{"formula": "molybdenum (Mo)", "sg": "No. 229", "case": "uniaxial tension along [100] superimposed on a constant hydrostatic pressure of 4 GPa, other stress components relaxed, stress and strain relative to the hydrostatic state", "xc": "r2SCAN", "lateral strain normal to both the tensile axis and [010] at 1% elongation [%]": -0.3, "lateral strain normal to both the tensile axis and [010] at 2.5% elongation [%]": -0.6, "lateral strain normal to both the tensile axis and [010] at 5% elongation [%]": -1.2, "lateral strain normal to both the tensile axis and [010] at 7.5% elongation [%]": -1.8, "lateral strain normal to both the tensile axis and [010] at 10% elongation [%]": -2.5, "lateral strain normal to both the tensile axis and [010] at 12.5% elongation [%]": -3.3}
{"formula": "amorphous InZnO_x (In/Zn = 1/1)", "case": "In atom (bonded to 6 O; 2.85 Å from the defect) at interstitial H (charge -1; as H on metal; nearest metals In at 1.8 Å, In at 2.0 Å, In at 2.9 Å, In at 2.9 Å and In at 3.0 Å)", "xc": "r2SCAN", "remark": "not checked against measurements; a learned potential made the glass; usually not the lowest form at this charge; without the cell's charged background, about 0.2 eV higher per unit of positive charge; with the core hole its sign may differ", "In 1s BE shift (initial state only) vs. mean In BE of the defect-free film [eV]": -0.21, "initial-state indium 1s core-electron binding energy minus that of the same atom without the defect [eV]": 0.10}
{"formula": "gaseous Hf(NMe2)(OH)3", "xc": "PBE0-D3(BJ)", "dipole moment of the molecule, μ [D]": 0.67, "HOMO energy level [eV]": -6.14, "calculated HOMO-LUMO energy gap [eV]": 5.70, "E_ZPE [kJ/mol]": 310.1, "S°(298 K) [J/(mol K)]": 473, "harmonic IR peak position of the most intense band [cm^-1]": 4025}
{"formula": "amorphous indium zinc oxide (In:Zn = 1:3) with self-trapped holes forming a peroxide defect of charge +2", "case": "on atoms within a few Å of an O site at the VBM, initially bonded to Zn (1.93 Å), Zn (2.03 Å) and In (2.09 Å), EF at the CBM, relative to the defect-free film", "xc": "HSE06", "remark": "a learned potential made the glass; not checked against measurements, and a related check on crystals missed; one site in one model", "charged-state formation energy (q = +2) [eV]": 1.59}
{"formula": "4H-SiC", "sg": "P63mc", "case": "Mg on Si's site next to a vacancy of C, 4H polytype, charge -1, spin 1/2, on the hexagonal site of C and the quasi-cubic site of Si, about Cs symmetry", "xc": "HSE06", "total net spin on carbon atoms [electrons]": 0.25, "total net spin on magnesium atoms [electrons]": 0.03, "total net spin on silicon atoms [electrons]": 0.71}
{"formula": "amorphous Si₃N₄ with 4.3×10¹⁴ cm⁻² NH₂ and 4.3×10¹⁴ cm⁻² NH", "case": "reaction N-H* + Ti(NMe2)4 → N-Ti(NMe2)3* + HNMe2 (Ti(NMe2)4 = tetrakis(dimethylamido)titanium) at a full inhibitor layer of acetylacetone (enol) (bound by Hacac + NH2* → C5H7O2* + NH3; 3.4 per nm²), supercell area 1.16 nm², p_gas = 10 Pa", "xc": "transition-state theory on r2SCAN+rVV10", "remark": "not checked against measurements; from a constrained structure, not a true saddle; its edge-sharing tetrahedra may be unusually reactive; one patch of a glass that a learned potential made; the slab has a lower form; with estimated vibrations", "log10(A / s⁻¹) for the reaction from the adsorbed state at 250 °C": 10.9, "log10 of the forward rate constant from the adsorbed state (s⁻¹) at 250 °C": -55.3}
{"formula": "atomic O adsorbed on bare TiN(111), ending in Ti", "case": "coverage of 1.08 nm⁻²", "xc": "RPBE", "remark": "the same calculation in r2SCAN+rVV10 missed its lab check; the slab's magnetism is unchecked", "adsorption energy, defined as E(adsorbate/surface) − E(surface) − E(free adsorbate) [eV]": -8.01, "energy of adsorption from half an isolated O₂ molecule [eV]": -5.11}
{"formula": "gas-phase reaction LaMe3 + NH3 → LaMe2(NH2) + CH4", "xc": "transition-state theory on PBE0-D3(BJ)", "remark": "not checked against measurements; the reactants first form a complex; the barrier from the reactants' complex may be much higher", "log10 of the pseudo-first-order rate coefficient (s⁻¹) at 300 °C under 100 Pa of the co-reactant": 6.8, "log10 of the pseudo-first-order rate coefficient (s⁻¹) at 400 °C under 100 Pa of the co-reactant": 6.2}
{"formula": "clean (110) facet of W", "case": "reaction HfCp(NMe2)3 → C11H22HfN3* + H* (by C-H scission; HfCp(NMe2)3 = (cyclopentadienyl)tris(dimethylamido)hafnium) at a full inhibitor layer of diethyl sulfide (bound by Et2S → C2H5S* + C2H5*; 2.7 per nm²), slab cell with a surface area of 1.48 nm²", "xc": "r2SCAN+rVV10", "remark": "the inhibitors move aside, over an unknown barrier", "reacting C···H separation at the transition state [Å]": 1.72, "reacting H···W separation at the transition state [Å]": 1.85, "reacting C···W separation at the transition state [Å]": 2.66}
{"formula": "amorphous InZnO_x (In/Zn = 5/1)", "case": "O atom (bonded to 4 In; 3.49 Å from the defect) at interstitial H (charge -1; as a hydroxyl; nearest metals In at 2.6 Å, In at 2.7 Å, In at 2.8 Å, In at 2.9 Å and In at 2.9 Å)", "xc": "LAK on r2SCAN geometries", "remark": "such values missed their lab check; a learned potential made the glass; it may ionize in a larger cell; metals trap two of the electrons, and in HSE06 such forms are almost never as stable as charge +1; includes a lasting rearrangement of the glass", "oxygen-17 quadrupolar coupling C_Q [MHz]": 0.94}
{"formula": "a-InGaZnO₄ with 6.9 OH/nm²", "case": "reaction O-SiHCl2* + H2O → O-SiHCl(OH)* + HCl (co-reactant's ligand exchange; following O-H* + SiHCl3 → O-SiHCl2* + HCl; the grafted Si is bonded to one O of the surface), lateral cell area of 1.16 nm²", "xc": "r2SCAN+rVV10", "remark": "one patch of a glass that a learned potential made; the saddle covers only part of the step", "R(H-Cl) in the transition-state geometry, new bond [Å]": 2.01, "R(Si-O) in the transition-state geometry, new bond [Å]": 2.02, "R(O-H) in the transition-state geometry, bond broken [Å]": 1.00, "R(Si-Cl) in the transition-state geometry, bond broken [Å]": 2.72, "minimum possible magnitude of the imaginary frequency at the saddle point [cm^-1]": 100}
{"formula": "Si-N bond scission by aqueous H₃PO₄ in Si(OH)₃-NH₂ (a model cluster for Si3N4)", "case": "1 further explicit water, etchant at 1 mol/L, associative path", "xc": "ωB97M-V/SMD//B3LYP-D4", "remark": "this method missed its lab check; the change with temperature is unreliable; ωB97M-V's Si-N barriers are far below those from measured etch rates", "Gibbs energy of activation at 80 °C taken as the largest increase from the reactants or any preceding minimum [kJ/mol]": 24.9, "log10 of the Eyring rate constant per bond (s⁻¹) at 80 °C and 1 M etchant": 9.2, "Gibbs energy of activation at 160 °C taken as the largest increase from the reactants or any preceding minimum [kJ/mol]": 23.8, "log10 of the Eyring rate constant per bond (s⁻¹) at 160 °C and 1 M etchant": 10.1}
{"formula": "isolated system of one neutral hydrogen atom and one neutral nickel atom", "case": "ΔE = E_pair − ΣE_atom, lowest electronic state identified", "xc": "scalar-relativistic PBE0", "remark": "not checked against measurements", "pair interaction energy at an interatomic distance of 0.25 Å [eV]": 396.5, "pair interaction energy at an interatomic distance of 0.3 Å [eV]": 255.5, "pair interaction energy at an interatomic distance of 0.35 Å [eV]": 169.4, "pair interaction energy at an interatomic distance of 0.4 Å [eV]": 115.3, "pair interaction energy at an interatomic distance of 0.45 Å [eV]": 80.32, "pair interaction energy at an interatomic distance of 0.5 Å [eV]": 57.09}
{"formula": "amorphous Al2O3 with 7.2 OH per nm²", "case": "reaction Hhfac → hfac* + H* (by O-H scission; Hhfac = hexafluoroacetylacetone (enol)), 1.11 nm² cell, gas at 10 Pa", "xc": "transition-state theory on r2SCAN+rVV10", "remark": "this method missed its lab check on sticking probabilities; no saddle was found; one patch of a glass that a learned potential made; the path is probably at a poor site; the product can fall back, so it assumes a further step that takes 1 s; the slab has a lower form; with estimated vibrations", "log₁₀ of the net reaction rate per surface site (s⁻¹) at 150 °C, side reactions ignored": -5.2, "log₁₀ of the net reaction rate per surface site (s⁻¹) at 250 °C, side reactions ignored": -6.3, "log₁₀ of the net reaction rate per surface site (s⁻¹) at 350 °C, side reactions ignored": -7.7, "log₁₀ of the net reaction rate per surface site (s⁻¹) at 450 °C, side reactions ignored": -8.8}
{"formula": "cobalt-doped HfO₂ in the polar Pca2_1 phase, Co on 3.12% of cation sites with compensating V_O on 1.56% of O sites", "case": "zero stress, one Hf₃₁CoO₆₃ special quasirandom structure (SQS)", "xc": "r2SCAN+rVV10", "remark": "not checked against measurements", "cell length a [Å]": 5.223, "b lattice parameter [Å]": 5.014, "c-axis lattice constant [Å]": 5.053}
{"formula": "an isolated pair of neutral Co and Ge atoms", "case": "lowest electronic state found, head-on collision, by centre-of-mass energy", "xc": "scalar-relativistic r2SCAN", "remark": "not checked against measurements", "internuclear separation at closest approach for E = 300 eV [Å]": 0.774, "internuclear separation at closest approach for E = 1000 eV [Å]": 0.547, "internuclear separation at closest approach for E = 3000 eV [Å]": 0.3863}
{"formula": "calcium-doped ZrO₂ in the polar Pca2_1 phase, Ca on 3.12% of cation sites with compensating V_O on 1.56% of O sites", "case": "ε = -3% (biaxial), (001) film, Zr₃₁CaO₆₃ SQS supercell, uniform P reversal, oxygen moving across the cation planes via a Pbcm structure", "xc": "r2SCAN+rVV10", "saddle-point volume per cation site [Å³]": 32.66, "calculated energy band gap (at the transition state) [eV]": 3.6}
{"formula": "the gas-phase reaction Ge(NEt2)4 → GeH(NEt2)3 + EtN=CHMe", "xc": "r2SCAN-D4//PBE0-D3(BJ)", "remark": "not checked against measurements", "enthalpy of activation at 298 K (one step) [kJ/mol]": 265.2}
{"formula": "one Ni atom on a free-standing graphene membrane with a F-terminated nanopore made by removing one six-membered ring, with 6 rim atoms bearing one F each", "xc": "rev-vdW-DF2 on r2SCAN+rVV10 geometries", "remark": "the same calculation in r2SCAN+rVV10 missed its lab check; a lower state that displaces an atom of the sheet isn't counted", "maximum binding energy over all sites, relative to the free atom (positive = bound) [eV]": 1.85, "energy of the lowest-energy site referenced to the adatom on the pristine sheet [eV]": -0.34}
{"formula": "gaseous RuI4", "case": "name: ruthenium tetraiodide", "xc": "PBE0-D3(BJ)//ωB97X-D3(BJ)", "remark": "not checked against measurements; probably a little low, as the bonds to iodine come out too short", "EA (vertical) [eV]": 3.04}
{"formula": "a-SiO₂ (4.1 OH/nm²)", "case": "reaction O-H* + SiHCl3 → O-SiHCl2* + HCl, slab cell with a surface area of 1.45 nm²", "xc": "HSE06-D3(BJ)//r2SCAN+rVV10", "remark": "r2SCAN+rVV10 missed its lab check on barriers; one patch of a glass that a learned potential made; the adsorbed and transition states count from slightly different forms of the surface; the reference surface relaxed to a lower form; the slab has a lower form", "reaction barrier from the adsorbed state [eV]": 0.93}
{"formula": "attack by HF(aq) on the SiON model cluster Si(OSiH₃)(NH₂)₂-NHSiH₃ with rupture of the Si–N bond", "case": "1 M etchant, 3 more waters treated explicitly, associative channel", "xc": "LC-ωPBE-D3(BJ)/SMD//B3LYP-D4", "remark": "this method missed its lab check", "Gibbs free energy of association of the separated reactants into the reactant complex at 25 °C [kJ/mol]": 8.9, "relative Gibbs energy of TS1 (Si-F formation, 25 °C, separated reactants taken as zero) [kJ/mol]": 13.4, "ΔG for forming the first intermediate, an adduct, from the separate reactants at 25 °C [kJ/mol]": -39.6, "ΔG(TS2) vs. separated reactants (Si–O formation, 2 H transfers, 25 °C) [kJ/mol]": 22.1, "G_rel of intermediate 2 (adduct, 25 °C, reference: reactants at infinite separation) [kJ/mol]": -64.3, "relative Gibbs energy of intermediate 3 (adduct, 25 °C, separated reactants = 0) [kJ/mol]": -27.8}
{"formula": "NbSi2", "sg": "P6222", "case": "Ni on Nb's site", "xc": "r2SCAN", "defect relaxation volume (243-site supercell) [Å³]": -5.9, "d_min(defect–Si) [Å]": 2.56, "Bader charge on the Ni point-defect atom [e]": -0.06}
{"formula": "reaction P(SiH₃)₃(g) → P(SiH₃)₂(g) + SiH₃(g)", "xc": "PBE0-D3(BJ)//ωB97X-D3(BJ)", "remark": "not checked against measurements", "bond dissociation energy (BDE) at 0 K [eV]": 3.08}
{"formula": "the aqueous equilibrium [NbOCl(OH)2(H2O)2] + Cl⁻ + H⁺ ⇌ [NbOCl2(OH)(H2O)2] + H2O", "xc": "r2SCAN-D4/SMD//B3LYP-D4 with 12 explicit outer waters", "remark": "not checked against measurements, and ωB97M-V/SMD's mean absolute error on binding constants is 1.8 log units", "log Keq at 25 °C": -2.3}
{"formula": "solid Cu(C7H12NS2)2 (C7H12NS2 has SMILES S=C([S-])N1CCCCCC1)", "case": "molecular solid, space group: P21/c, formula units per primitive cell: 2", "xc": "rev-vdW-DF2", "average Cu–S bond length [Å]": 2.316, "shortest intermolecular H···H distance [Å]": 2.12, "closest approach of sulfur and hydrogen atoms in different molecules [Å]": 2.84, "shortest intermolecular S···S distance [Å]": 3.59, "closest approach of copper and carbon atoms in different molecules [Å]": 3.57}
{"formula": "fcc iridium", "case": "migration of the Ru_Ir–V_Ir pair, path: the lowest for long-range travel", "xc": "PBEsol", "remark": "a rival form or path lies close; this method missed its lab check", "migration energy Em at ΔV/V0 = -1.5% (hydrostatic) [eV]": 3.074, "migration energy Em at ΔV/V0 = +1.5% (hydrostatic) [eV]": 2.832, "migration energy at -2% biaxial strain in the (111) plane for the most favorable orientation [eV]": 3.088, "migration energy at +2% biaxial strain in the (111) plane for the most favorable orientation [eV]": 2.642, "migration energy at -1% strain under uniaxial stress along [100], most favorable orientation [eV]": 2.909, "migration energy at +1% strain under uniaxial stress along [100], most favorable orientation [eV]": 2.780}
{"formula": "[Fe(C₄H₅NO₄)(H₂O)₃]⁺ in aqueous solution", "case": "octahedral, sextet, ligand bound by 1 amine N and 2 carboxyl O; ligand, in any protonation state: L-aspartate", "xc": "ωB97M-V/SMD//B3LYP-D4 with 12 explicit outer waters", "total IAO charge on the outer water molecules [e]": 0.38}
{"formula": "the reaction cyclo[CH2CH2CH2CHCH]* → cyclo[CH2CH2CHCHCH]* + H* on Ru(10-11)", "xc": "harmonic transition-state theory on optB88-vdW//rev-vdW-DF2", "remark": "the same calculation in rev-vdW-DF2 missed its lab check on barriers", "log₁₀ of the forward rate constant kf (s⁻¹) at 200 °C": 11.1, "log₁₀ of the forward rate constant kf (s⁻¹) at 300 °C": 11.3, "log₁₀ of the forward rate constant kf (s⁻¹) at 400 °C": 11.5, "base-10 logarithm of the per-site reverse rate constant in s⁻¹ at 300 °C and unit coverages": 7.5, "log10 of the fraction of gas-phase collisions with the surface that lead to reaction at 300 °C": 0.0}
{"formula": "SiO₂/4H-SiC structure (polar faces) after nitridation", "case": "Si atom (bonded to 3 O at 1.61 to 1.64 Å and 1 Si at 2.57 Å; 1.3 Å from the defect's centre; 4.6 Å into the amorphous SiO2 from the interface at the Si face (0001) of 4H-SiC) at an O vacancy (charge 0; 4.6 Å into the amorphous SiO2 from the interface at the Si face (0001) of 4H-SiC) in a stack", "xc": "PBEsol ΔSCF on HSE06 geometries", "remark": "atoms' shifts narrowly missed their lab check; one small model of the interface; the frozen core made Si's shifts 12% too large in test molecules; includes this model's interface dipole", "Si 2p CLS vs. the mean BE inside defect-free 4H-SiC [eV]": 1.88, "initial-state (IS) core-level shift ΔEIS of Si 2p, with the mean binding energy inside defect-free 4H-SiC taken as zero [eV]": 0.92, "screening term in ΔEB(Si 2p), with the mean line inside the defect-free 4H-SiC taken as zero [eV]": 0.96}
{"formula": "H-terminated Si(111) (one H per surface Si atom)", "case": "etch step (*Si)SiHCl2 + HCl(g) → *SiH + SiHCl3(g) (HCl breaking the last Si-Si back bond), 1.15 nm² slab model", "xc": "rev-vdW-DF2//r2SCAN+rVV10", "remark": "r2SCAN+rVV10 missed its lab check on barriers", "activation energy Ea with respect to the adsorbed reactant state [eV]": 1.49, "transition-state energy relative to the separated reactants [eV]": 1.27, "activation energy of the reverse reaction starting from the adsorbed products [eV]": 2.03, "overall energy barrier (largest increase from any state to a subsequent one, including desorption) [eV]": 1.49}
{"formula": "In₂Se₃ monolayer (α-In₂Se₃ type)", "case": "at +1% biaxial strain, uniform polarization reversal at fixed lattice, starting with the fourfold metal below and sixfold above, s is the path length over all atoms", "xc": "r2SCAN+rVV10", "remark": "not checked against measurements", "energy relative to the start at s = 0.27 Å [meV per 5-atom cell]": 3.9, "energy relative to the start at s = 0.55 Å [meV per 5-atom cell]": 13.8, "energy relative to the start at s = 0.83 Å [meV per 5-atom cell]": 26.5, "energy relative to the start at s = 1.05 Å [meV per 5-atom cell]": 35.3, "energy relative to the start at s = 1.31 Å [meV per 5-atom cell]": 43.6, "energy relative to the start at s = 1.58 Å [meV per 5-atom cell]": 45.9}